First-principles data

Sc-Co-Zn compound Sc₅Co₄Zn (P4/mmm) by r2SCAN + SOC → magnetic anisotropy constant -0.037 MJ/m³, magnetic anisotropy energy -0.0094 meV per magnetic atom
Ti-Cr-Co compound TiCrCo (Amm2) by r2SCAN + SOC → magnetic anisotropy constant 0.0069 MJ/m³, magnetic anisotropy energy 0.0008 meV per magnetic atom
MnFe3Al2 (Cmmm) by r2SCAN + SOC → magnetic anisotropy constant 0.12 MJ/m³, magnetic anisotropy energy 0.014 meV per magnetic atom, magnetic anisotropy field 0.19 T, magnetic hardness parameter 0.24, bound on the energy product 209 kJ/m³
M-type TaGdO₄ by r2SCAN + SOC → magnetic anisotropy constant 0.062 MJ/m³, magnetic anisotropy energy 0.030 meV per magnetic atom
TiMnRh2 (P4/mmm) by r2SCAN + SOC → magnetic anisotropy constant 0.071 MJ/m³, magnetic anisotropy energy 0.025 meV per magnetic atom, magnetic anisotropy field 0.18 T, magnetic hardness parameter 0.30, bound on the energy product 116 kJ/m³
Mn2Pd9Sb (P4/mmm) by r2SCAN + SOC → magnetic anisotropy constant -0.12 MJ/m³, magnetic anisotropy energy -0.071 meV per magnetic atom
strontium manganese boride (SrMn₂B₆) (Immm) by r2SCAN + SOC → magnetic anisotropy constant 0.067 MJ/m³, magnetic anisotropy energy 0.018 meV per magnetic atom
Co-Zn-Sn compound CoZnSn (Cmcm) by r2SCAN + SOC → magnetic anisotropy constant 0.54 MJ/m³, magnetic anisotropy energy 0.15 meV per magnetic atom
rubidium chromium oxide (Rb₂CrO₃) (C2/c) by r2SCAN + SOC → magnetic anisotropy constant 0.027 MJ/m³, magnetic anisotropy energy 0.017 meV per magnetic atom
Sc-Zr-Fe-Co compound ScZrFeCo (P4mm) by r2SCAN + SOC → magnetic anisotropy constant -0.32 MJ/m³, magnetic anisotropy energy -0.063 meV per magnetic atom
indium vanadium telluride (InVTe₃) (P2₁/m) by r2SCAN + SOC → magnetic anisotropy constant 0.17 MJ/m³, magnetic anisotropy energy 0.15 meV per magnetic atom
Co-Pt compound CoPt₃ (Pmmm) by r2SCAN + SOC → magnetic anisotropy constant 3.17 MJ/m³, magnetic anisotropy energy 1.1 meV per magnetic atom, magnetic anisotropy field 13 T, magnetic hardness parameter 3.19, bound on the energy product 78 kJ/m³; vs experiment: CoPt3 (phase not stated): magnetic anisotropy constant = 0.38 MJ/m³ (uniaxial perpendicular Ku, polycrystalline MBE film grown on silica at 300 C)
cesium strontium manganese bromide (Cs₃SrMn₂Br₉) (P-3m1) by r2SCAN + SOC → magnetic anisotropy constant -0.0023 MJ/m³, magnetic anisotropy energy -0.0037 meV per magnetic atom
zirconium manganese germanide (ZrMnGe) (P4/nmm) by r2SCAN + SOC → magnetic anisotropy constant -0.26 MJ/m³, magnetic anisotropy energy -0.085 meV per magnetic atom
Ta-Co-Rh compound Ta₆CoRh₅ (Immm) by r2SCAN + SOC → magnetic anisotropy constant 0.15 MJ/m³, magnetic anisotropy energy 0.17 meV per magnetic atom
Mn-Co-Rh compound MnCoRh₆ (P4/mmm) by r2SCAN + SOC → magnetic anisotropy constant -0.66 MJ/m³, magnetic anisotropy energy -0.22 meV per magnetic atom
Fe-Pt compound Fe₅Pt₄ (I4/mmm) by r2SCAN + SOC → magnetic anisotropy constant -1.58 MJ/m³, magnetic anisotropy energy -0.25 meV per magnetic atom
lanthanum manganese iron oxide (La₂MnFeO₆) (C2/m) by r2SCAN + SOC → magnetic anisotropy constant 0.54 MJ/m³
tungsten manganese boride (W₂MnB₂) (P4/mbm) by r2SCAN + SOC → magnetic anisotropy constant -2.79 MJ/m³, magnetic anisotropy energy -0.92 meV per magnetic atom
Zr-Co-Ni compound Zr₆CoNi (I4/mmm) by r2SCAN + SOC → magnetic anisotropy constant -0.099 MJ/m³, magnetic anisotropy energy -0.097 meV per magnetic atom
Ti-Mn-Pd compound Ti₂MnPd₉ (P4/mmm) by r2SCAN + SOC → magnetic anisotropy constant -0.087 MJ/m³, magnetic anisotropy energy -0.097 meV per magnetic atom
Ti-Mn-Cu compound Ti₈MnCu₃ (P4/mmm) by r2SCAN + SOC → magnetic anisotropy constant -0.023 MJ/m³, magnetic anisotropy energy -0.027 meV per magnetic atom
VNi6Rh (Amm2) by r2SCAN + SOC → magnetic anisotropy constant 0.038 MJ/m³, magnetic anisotropy energy 0.0030 meV per magnetic atom
(NH₄)₂Mn(H₂P₂O₇)₂·2H₂O (P-1) by r2SCAN + SOC → magnetic anisotropy constant 0.0042 MJ/m³, magnetic anisotropy energy 0.0096 meV per magnetic atom